DFT results

ReMgPb2O6 in Fm-3m by r2SCAN meta-GGA -> G 65.6 GPa, E-modulus 171 GPa, Poisson's ratio ν 0.30, density 9.54 g/cm³, inverse volume compressibility 146 GPa, universal elastic anisotropy index 0.11